First-principles data

LDA on r2SCAN+rVV10 geometries run on 6-cation-layer unsupported (101) slab of anatase TiO2 (space group I41/amd), 2×1 cell, bare, 2 Al on Ti sites and 1 O vacancy per 39 Å² cell, dopants in the outermost cation layer (remark: the same calculation in r2SCAN+rVV10 missed its lab check) finished: segregation energy relative to the film center (negative = favorable) = -0.153 eV per Al